Task: estimate the r²SCAN result for ordered Mg0.2Zn0.8S in No. 36.
Answer: B0 74 GPa

Task: estimate the r²SCAN+rVV10 result for 3R-TaS2 in R3m.
Answer: ωp (E ∥ a) 2.79 eV, plasma frequency for light polarized along b 2.79 eV, ħω_p,c 0.51 eV and highest Drude plasma frequency along any direction 2.79 eV

Task: estimate the r²SCAN+rVV10 result for Sr2ZnS3 in No. 62.
Answer: computed electronic band gap 2.73 eV

Q: What does r²SCANh, of the electrons alone, at long wavelengths give for ordered Cd0.25Zn0.75O in No. 156?
A: The optical birefringence is 0.053 and the optical refractive index is 2.109.